Simulation summary

Within DFT-LDA, As substituting for Se (AsSe) in hexagonal WMoSe2Te2 in P-6m2, hexagonal (1/8 substitution) is found to have a calculated maximum bandgap in the neighbourhood of the Fermi energy of 0.294 eV and a calculated E_gap (HOMO-LUMO) of 0.000 eV. Within DFT (PBE), Te substituting for I (TeI) in trigonal Na3Cl2I in P-3m1, trigonal (1/4 substitution) (remark: doubtful: the moment doesn't fit the electron count, so bands are partly filled on this k-mesh) is found to have a net spin magnetisation per cell of 0.778 μ_B and a largest single-site spin moment (m_max) of 0.248 μ_B.